Computed values

| crystal | symmetry | case | theory | remark | result |
|---|---|---|---|---|---|
| AlN | - | C dopant on a N site, total spin moment of 1 μB in the 0 charge state and 0 μB in the -1 charge state | r2SCAN | this level is far from its measurements; such energies were too low in their lab check | vertical luminescence energy for conduction-band electron capture, initial defect charge 0 2.92 eV; vertical excitation energy from the defect level to the CBM, initial charge state -1 4.37 eV; vertical emission energy for radiative hole capture at charge state -1 0.53 eV; optical ionization energy (vertical) for hole detrapping from charge 0 1.99 eV |
| a 2-atom Au cluster on bare wurtzite ZnO(10-10) | - | lowest form found, unreacted with the surface | rev-vdW-DF2 | the same calculation in r2SCAN+rVV10 missed its lab check | energy per atom to break the cluster up completely into isolated adatoms on the surface 0.88 eV; adatom detachment energy (one atom, final state an isolated adatom) 1.75 eV; ΔE per atom relative to bulk metal 1.02 eV; energy released per atom on forming the adsorbed cluster from free gas-phase atoms (positive if exothermic) 2.35 eV |
| adsorbed CH<sub>3</sub>OH on Si-terminated CoSi<sub>2</sub>(111) | - | - | optB88-vdW//rev-vdW-DF2 | the same calculation in rev-vdW-DF2 missed its lab check | E<sub>ad</sub> (negative = bound) -0.56 eV; ΔE<sub>form</sub> with CH<sub>4</sub>, H<sub>2</sub>O and H<sub>2</sub> gases as the energy reference 0.59 eV |
| Si(100)-(2×1):Cl with Cl–Si–Si–Cl dimers | - | C atom (in C2H5; bonded to 2 H and C, and to Si of the surface) of reacted AlEt3 (split into C4H10AlCl (with Cl from the slab, with no bond to the surface) and C2H5 (on Si)), θ = 0.85 nm⁻² | HSE06 ΔSCF on r²SCAN+rVV10 geometries | its lab check passed, but had no case like this; other products may be lower | C 1s BE (vs. E<sub>vac</sub> of the adsorbate-free surface, one-point calibration to experiment) 289.03 eV |
| 5-layer stack of WSe2 in AbA BaB AcA CaC AcA stacking | - | anion positions in capital letters, lowest atomic plane first | r²SCAN+rVV10 | not checked against measurements | conduction-band minimum (CBM) located 0.53 of the way from Γ to K, measured from the upper-surface vacuum level -3.858 eV; CBM weight on layer 1 from the bottom 15 %; CBM weight on layer 2 from the bottom 31 %; CBM weight on layer 3 from the bottom 27 %; CBM weight on layer 4 from the bottom 20 %; CBM weight on layer 5 from the bottom 7 % |
| reaction Ru(acac)3* + O* → Ru(acac)2* + CH3C(O)2CHC(CH3)O* on Ru(10-15) | - | acac: acetylacetonate | harmonic transition-state theory on rev-vdW-DF2 | this method missed its lab check on barriers; the saddle is only one stage's, and another may be higher; the barrier may be far too high, as the path may not begin at the reactant's lowest pose; DFT didn't follow the whole path | log10(k<sub>f</sub>/s⁻¹) at 200 °C, per site at unit coverages -10.3; log10(k<sub>f</sub>/s⁻¹) at 300 °C, per site at unit coverages -6.4; log10(k<sub>f</sub>/s⁻¹) at 400 °C, per site at unit coverages -3.7; log10 k<sub>b</sub> (s⁻¹ per site, unit coverages) at 300 °C -12.5 |
| short-circuited W(110)/Pca2_1-Hf<sub>0.5</sub>Zr<sub>0.5</sub>O<sub>2</sub>(001)/W(110) heterostructure | - | 8 cation planes thick, ordered alloy, bcc W strained to fit the film, abrupt single-domain model, polarization counted from cubic fluorite, polarized from bottom to top, with one O moved from the film's outermost layer into the electrode at the top interface, one per 79 Å², neutral cell, planes counted from the interface that the polarization points away from | r²SCAN+rVV10 | not checked against measurements | band shift due to the defect at cation plane 7, relative to E<sub>F</sub> -0.15 eV; band shift due to the defect at cation plane 8, relative to E<sub>F</sub> -0.04 eV |
| wurtzite AlN co-doped with Mg (8.33% of cation sites) and Si (8.33% of cation sites) | - | (0001) layer biaxially strained by 0%, one quasi-random Al<sub>40</sub>Mg<sub>4</sub>Si<sub>4</sub>N<sub>48</sub> structure, one polar domain | PBEsol | the same calculation in r2SCAN+rVV10 missed its lab check | d<sub>33</sub>,eff of a clamped film along the film normal 4.70 pm/V |
| alpha-TeO2 | P41212 | Zn on Te's site | DD-RSH-CAM | - | Zn–O nearest-neighbour bond length for charge 0 1.95 angstrom; magnitude of the Zn displacement from its lattice site for defect charge 0 0.31 angstrom; Zn–O nearest-neighbour bond length for charge -2 1.91 angstrom; magnitude of the Zn displacement from its lattice site for defect charge -2 0.37 angstrom |
| CH<sub>3</sub>C(O)OOH + Si(GeH<sub>3</sub>)<sub>2</sub>(SiH<sub>3</sub>)(SiH<sub>2</sub>OH) reaction yielding CH<sub>3</sub>COOH + Si(GeH<sub>3</sub>)<sub>2</sub>(SiH<sub>3</sub>)(OSiH<sub>2</sub>OH) in water | - | pure water as a continuum only, non-dissociated solutes at 1 mol/L | ωB97M-V/C-PCM//B3LYP-D4 | checked against only a few measurements | ΔG at 25 °C -503.7 kJ/mol |
| regular C-C bond with added H near the interface of SiO2 on the polar faces of 4H-SiC (model 4) | - | in the 4H-SiC, 1.1 Å away from interface 1 with SiO<sub>2</sub>, Si face (0001) | HSE06 | one site in one model; the passivant doesn't stay bonded at the defect; the defect moves or rebonds away from this site; this method missed its lab check | isotropic C-13 hyperfine coupling of the atom with the largest spin density, charge state 0 98.1 MHz |
| gas-phase reaction AlH2(NHtBu) → AlH2 + NHtBu | - | - | a collision-limit estimate on r²SCAN-D4//PBE0-D3(BJ) | not checked against measurements | upper bound on log10(k∞/s⁻¹) at 200 °C -25.2; upper bound on log10(k∞/s⁻¹) at 300 °C -17.5; upper bound on log10(k∞/s⁻¹) at 400 °C -12.1 |
| Si(nPr)Cl3 adsorbed on Co(0001), with a full layer of H in fcc hollows | - | non-dissociative adsorption, θ = 1.19 nm⁻² | vdW-DF2 | not checked against measurements | energy of adsorption, negative when adsorption is favorable -0.55 eV |
| a-Si<sub>3</sub>N<sub>4</sub> slab terminated by NH<sub>2</sub> (4.3 nm⁻²) and NH (4.3 nm⁻²) | - | dicarbonyl(cyclopentadienyl)(ethyl)ruthenium adsorbed on a full inhibitor layer of acetic acid (bound by AcOH + NH2* → C2H3O2* + NH3; 4.3 per nm²), less one molecule per cell,, 1.16 nm² supercell | r²SCAN+rVV10 | not checked against measurements; one patch of a glass that a learned potential made; the slab has a lower form | adsorption energy for molecular (undissociated) adsorption, negative if favorable -0.86 eV |
| one In atom on free-standing monolayer 1T-SnS2 with one S vacancy in the upper face | - | where it lands from above, in a periodic sheet of 47 atoms | r²SCAN+rVV10 | - | highest occupied level relative to vacuum on the atom side -5.43 eV; bottom empty electronic level, measured from the vacuum level on the side where the atom sits -5.04 eV |
| amorphous HfO<sub>2</sub> film surface with an areal OH density of 6.7/nm² | - | reaction O-H* + HfCp(NMe2)3 → O-Hf(NMe2)3* + CpH (HfCp(NMe2)3 = (cyclopentadienyl)tris(dimethylamido)hafnium), supercell area 1.19 nm², p<sub>gas</sub> = 10 Pa | transition-state theory on rev-vdW-DF2//r²SCAN+rVV10 | this method missed its lab check on sticking probabilities; a higher saddle may lie on the way; crowded by its periodic images; includes a rearrangement of the surface; one patch of a glass that a learned potential made; other bonds change too; with estimated vibrations | log10 of the forward rate constant from the adsorbed state (s⁻¹) at 250 °C 3.4 |
| Σ57 (227)[1-10] symmetric tilt grain boundary in CsCl-type IrAl | - | - | r2SCAN | not checked against measurements | grain boundary energy 1.495 J m-2; interfacial excess volume per unit area 0.54 angstrom |
| bond scission in SiClI<sub>3</sub>* yielding SiClI<sub>2</sub>* + I* on Si-terminated TiSi(210) (axes chosen so that b < c < a) | - | - | harmonic transition-state theory on r²SCAN+rVV10//rev-vdW-DF2 | the same calculation in rev-vdW-DF2 missed its lab check on barriers; an adsorbate has partly split; it probably has a faster way to split | base-10 logarithm of the forward reaction rate constant in s⁻¹ at 200 °C 10.5; base-10 logarithm of the forward reaction rate constant in s⁻¹ at 300 °C 10.8; base-10 logarithm of the forward reaction rate constant in s⁻¹ at 400 °C 11.0 |
| substitutional iridium on an nickel site in a-Ni<sub>60</sub>Nb<sub>40</sub> | - | avg. over sites | r2SCAN | not checked against measurements; a learned potential made the glass; only 2 sites gave a value | substitution energy with bulk Ir and bulk Ni as reference states -0.53 eV |
| wz-GaN | - | stress-free, single domain | LDA | not checked against measurements | piezo coefficient d33 2.7 pm/V; piezo coefficient d31 -1.5 pm/V; piezo coefficient d15 -3.4 pm/V; clamped-film piezoelectric coefficient d33,f along c 1.98 pm/V |
| free-standing (001) slab of tetragonal (P42/nmc) ZrO<sub>2</sub> with 6 cation layers | - | indices based on a 3.6 × 3.6 × 5.2 Å unit cell, F substituted for 1 O per 26 Å² on each face, 2 F per O removed | r²SCAN+rVV10 | not checked against measurements; the film left that phase as it relaxed, and what it became depends on the search | mean nearest-neighbor cation–anion distance in cation layer 1 from the surface (two-face average) 2.095 angstrom; mean nearest-neighbor cation–anion distance in cation layer 2 from the surface (two-face average) 2.143 angstrom; mean nearest-neighbor cation–anion distance in cation layer 3 from the surface (two-face average) 2.147 angstrom |
| Ir(111), with a quarter layer of O in fcc hollows (2×2) | - | surface Ir atom (bonded to 9 Ir, and to Cl of the adsorbate; 1.2 Å below the adsorbate-free surface's top heavy atom) beside reacted AlMeCl2 (split into AlCl2 (on Ir and O) and CH3 (on O)), coverage 0.98 per nm² | r²SCAN+rVV10 | other products may be lower | length of the shortest iridium–iridium bond 2.70 angstrom; longest Ir–Ir bond 2.76 angstrom; r(Ir_surf–Cl_ads) 2.46 angstrom |
| gaseous [CdI2]2 | - | - | PBE0-D3(BJ) | - | shortest Cd-I distance, centre to ligand 2.608 angstrom; longest Cd-I bond length, centre to ligand 2.799 angstrom; intrinsic atomic orbital charge on the central Cd 1.20 e; q<sub>Bader</sub>(Cd), central atom 0.81 e; through-space distance between the two central atoms 3.717 angstrom |
| amorphous Al<sub>2</sub>O<sub>3</sub> film surface with an areal OH density of 7.2/nm² | - | reaction O-[C4H12NSi]* + MoOCl4 → O-MoCl4(O[C4H12NSi])* at a full inhibitor layer of bis(dimethylamino)dimethylsilane (bound by SiMe2(NMe2)2 + H* → SiC4H12N* + C2H7N; 1.8 per nm²), supercell area 1.11 nm², p<sub>gas</sub> = 10 Pa | transition-state theory on r²SCAN+rVV10 | not checked against measurements; from a constrained structure, not a true saddle; one patch of a glass that a learned potential made; the product can fall back, so it assumes a further step that takes 1 s; the slab has a lower form; with estimated vibrations | log10 of the net rate per site in s⁻¹ at 250 °C, for this reaction in the absence of competing ones -8.5; log10 of the net rate per site in s⁻¹ at 400 °C, for this reaction in the absence of competing ones -7.7; log10 of the net rate per site in s⁻¹ at 550 °C, for this reaction in the absence of competing ones -8.8 |
| 7-layer-thick MoS<sub>2</sub> film stacked AbA-BcB-CaC-AbA-BcB-CaC-AbA | - | anion positions in capital letters, lowest atomic plane first | rev-vdW-DF2 | not checked against measurements | interlayer distance between the facing atomic planes of layers 1 and 2 from the bottom 3.016 angstrom; interlayer distance between the facing atomic planes of layers 2 and 3 from the bottom 3.016 angstrom; interlayer distance between the facing atomic planes of layers 3 and 4 from the bottom 3.017 angstrom; interlayer distance between the facing atomic planes of layers 4 and 5 from the bottom 3.017 angstrom; interlayer distance between the facing atomic planes of layers 5 and 6 from the bottom 3.016 angstrom; interlayer distance between the facing atomic planes of layers 6 and 7 from the bottom 3.017 angstrom |
| second transition state in the aqueous cleavage of the P-O bond of PH(O)(OCH2CH3)-OCH2CH3 by acid hydrolysis with H3O⁺ | - | 3 further explicit waters, etchant at 1 mol/L, associative path; at this point: H transfer | B3LYP-D4/C-PCM | - | P–O distance to the leaving group 1.609 angstrom; absolute value of the imaginary frequency 548 cm-1 |
| silicon-doped wurtzite AlN (18.8% of the cation sites) with 6.25% compensating cation vacancies | - | σ = 0, Al<sub>36</sub>Si<sub>9</sub>N<sub>48</sub> SQS (one configuration), homogeneous P reversal, wurtzite → h-BN-like → inverted wurtzite | r2SCAN | not checked against measurements | polarization reversal barrier 241.6 meV per formula unit; total energy change on polarization reversal with the dopant configuration frozen 12.7 meV per formula unit; P<sub>s</sub> along c (ΔP/2) 138.7 μC cm⁻² |
| bare Pt(111) slab | - | reaction MoCp2H2 → MoH(C5H5)2* + H* (MoCp2H2 = bis(cyclopentadienyl)dihydridomolybdenum), 1.07 nm² supercell | rev-vdW-DF2//r²SCAN+rVV10 | r2SCAN+rVV10 missed its lab check on barriers; its electronic state is in doubt; the adsorbed molecule has a nearly broken bond | activation barrier from the adsorbed state 0.95 eV |
| gas-phase bond fission of BHI yielding BH + I | - | - | CCSD(T)//ωB97X-D3(BJ) | not checked against measurements | D_0 2.66 eV |
| gaseous GaMe(OiPr) | - | name: isopropoxo(methyl)gallium | ωB97M-V without VV10//ωB97X-D3(BJ) | not checked against measurements | mean electronic polarisability at zero frequency 13.8 Å^3 |
| tetragonal (P42/nmc) Hf0.5Zr0.5O2 with Ge on 6.25% of the cation sites | - | clamped to the polar phase's (111) plane at -1% biaxial strain, in its own lowest orientation, one quasi-random Hf15Zr15Ge2O64 cell | LDA | the same calculation in r2SCAN+rVV10 missed its lab check; the tetragonal cell is distorted, and is tetragonal only on average | relative energy (polar Pca2_1 film = 0) -14.0 meV per formula unit |
| the gas-phase oxidative addition Ru(CH3)Cp(CO) + SiH2Cl2 → Ru(SiH2Cl)(CH3)CpCl(CO) | - | - | PW6B95-D3(BJ)//ωB97X-D3(BJ) | the same calculation in ωB97M-V missed its lab check on activation energies; part of the path wasn't followed, so the barrier may be higher | H(TS) − H(separated reactants) at 298 K on the singlet (S = 0) surface -48.8 kJ/mol |